Q: What does r2SCAN+U give for Ba2CoO4 in P2_1/c, monoclinic?
A: The bulk modulus is 65 GPa.